We ran DFT-LDA on the Fe-Co-Pd-Ni compound Fe2CoPd3Ni2 (Pmmm, orthorhombic) (remark: doubtful) and found that its mean density of states in a window of roughly ±0.2 eV centred on E_F is 0.703 states/eV per atom.